compound	system	method	remark	result
non-crystalline Sb37Se32Ge31	-	r²SCAN+rVV10	a learned potential made the glass	harmonic heat capacity (500 K) 0.265 J/(g K); harmonic heat capacity (600 K) 0.266 J/(g K)
a-Fe74B26	-	r2SCAN	a learned potential made the glass; this method failed its lab check	vibrational thermal conductivity at 300 K 0.93 W/(m K)
non-crystalline Se70Ge21As9	-	r²SCAN+rVV10	a learned potential made the glass; this method failed its lab check; its conductivities tend to be low	Allen-Feldman thermal conductivity at 300 K 0.144 W/(m K); thermal diffusivity at 300 K 0.114 mm²/s
amorphous Sc2O3	holes trapped by the film itself, mean over sites	r2SCAN	the same calculation in HSE06 failed its lab check; a learned potential made the glass	transition level above valence band (+2/+1) 0.79 eV; transition level above valence band (+1/0) 0.24 eV; transition level above valence band (+2/0) 0.51 eV
a-Co80B11Si9	-	r2SCAN	a learned potential made the glass; some cells are partly ordered	density 8.20 g/cm³
non-crystalline Te78Ge14Se8	-	r²SCAN+rVV10	a learned potential made the glass; this method failed its lab check; its conductivities tend to be low	Allen-Feldman thermal conductivity at 300 K 0.128 W/(m K); thermal diffusivity at 300 K 0.114 mm²/s
non-crystalline Al0.25Si0.125O0.625	oxygen-site carbon	HSE06	this method failed its lab check; a learned potential made the glass; HSE06 spreads holes too much in silica	standard deviation over sites of the transition level above valence band (+2/-1) 0.22 eV
a-Ni63Ir28P9	-	r2SCAN	a learned potential made the glass; some cells are partly ordered; this method failed its lab check	total thermal conductivity (100 K) 2.94 W/(m K); total thermal conductivity (150 K) 4.26 W/(m K); total thermal conductivity (200 K) 5.53 W/(m K); total thermal conductivity (250 K) 6.79 W/(m K); total thermal conductivity (400 K) 10.5 W/(m K); total thermal conductivity (500 K) 13.0 W/(m K)